First-principles data

[MACE-MPA-0 (machine-learned potential)] Co₂Ta₃W (Fmm2, No. 42), ε_biax = +1.5% in the (001) plane, all other strains zero (remark: without LO-TO splitting): top zone-centre optical mode = 191 cm⁻¹
[vdW-DF-C09] BiLiRb₂ (Cmcm, No. 63), (001) plane strained biaxially by +2% (remark: without LO-TO splitting): top zone-centre optical mode = 402 cm⁻¹
[PET-OMat-S (machine-learned potential)] AlHNaP (P6₃mc, No. 186) (remark: without LO-TO splitting): top zone-centre optical mode = 1622 cm⁻¹
[r²SCAN] B₅N₄P (I-4, No. 82), uniaxial [001] strain of +2.4% (remark: without LO-TO splitting): top zone-centre optical mode = 1059 cm⁻¹
[GGA-PBEsol] ScTlGeBr6 (P312), on the lattice of ScTlGeCl6 (remark: without LO-TO splitting): top zone-centre optical mode = 269 cm⁻¹
[r²SCAN+D3(BJ)-ATM] Rb2AgRhH6 (P-3m1), -1.5% biaxial strain in the (0001) plane (remark: without LO-TO splitting): top zone-centre optical mode = 1840 cm⁻¹
[HSE06] MgO₆Sb₂ (C2/m, No. 12) (remark: without LO-TO splitting): top zone-centre optical mode = 820 cm⁻¹
[PET-OMat-S (machine-learned potential)] Pt₆Si₄Zr (P-6m2, No. 187) (remark: without LO-TO splitting): top zone-centre optical mode = 431 cm⁻¹
[rVV10] F₆Te (Im-3m, No. 229), at p = 8 GPa (remark: without LO-TO splitting): top zone-centre optical mode = 727 cm⁻¹
[HSE06] Ge₄NbV₄ (I4/m, No. 87) (remark: without LO-TO splitting): top zone-centre optical mode = 304 cm⁻¹
[MEAM (force field)] Cu3Au-type NiPt₃, strained +4.5% in shear between [110] and [001] (remark: without LO-TO splitting): top zone-centre optical mode = 218 cm⁻¹
[PET-OMat-S (machine-learned potential)] Fe8Co2AlSn (I4/mmm) (remark: without LO-TO splitting): top zone-centre optical mode = 316 cm⁻¹
[GGA-PBEsol] CsLiMgS₂ (C2/m, No. 12) (remark: without LO-TO splitting): top zone-centre optical mode = 418 cm⁻¹
[PET-OMAD-S (machine-learned potential)] AgRbS (P6₃/mmc, No. 194) (remark: without LO-TO splitting): top zone-centre optical mode = 207 cm⁻¹
[LDA] L12 NbRu₃ (Pm-3m, No. 221) (remark: without LO-TO splitting): top zone-centre optical mode = 218 cm⁻¹
[vdW-DF-cx] AsNaTe₂ (R-3m, No. 166) (remark: without LO-TO splitting): top zone-centre optical mode = 197 cm⁻¹
[r²SCAN] monoclinic Cu₂GeS₃ (Cc, No. 9), (010) plane strained biaxially by +1.5% (remark: without LO-TO splitting): top zone-centre optical mode = 389 cm⁻¹
[HSE06] CeFe₂Si₂ (I4/mmm, No. 139) (remark: without LO-TO splitting): top zone-centre optical mode = 438 cm⁻¹
[SevenNet-0 (machine-learned potential)] CaSiSnZn₂ (I-4m2, No. 119) (remark: without LO-TO splitting): top zone-centre optical mode = 211 cm⁻¹
[rVV10] α-O (remark: without LO-TO splitting): top zone-centre optical mode = 1495 cm⁻¹
[r²SCAN+D3(BJ)] Br₅CsMgRb₂ (Immm, No. 71), (100) plane strained biaxially by +0.75% (remark: without LO-TO splitting): top zone-centre optical mode = 253 cm⁻¹
[SevenNet-l3i5 (machine-learned potential)] As₃CdGeIn₂Sb (Cm, No. 8), uniaxial [010] strain of -0.75% (remark: without LO-TO splitting): top zone-centre optical mode = 220 cm⁻¹
[GGA-PBEsol] K2NiF4-type F₄Rb₂Zn (I4/mmm, No. 139) (remark: without LO-TO splitting): top zone-centre optical mode = 367 cm⁻¹
[MACE-MPA-0 (machine-learned potential)] GdO₂Sc (R-3m, No. 166), at p = 4 GPa (remark: without LO-TO splitting): top zone-centre optical mode = 582 cm⁻¹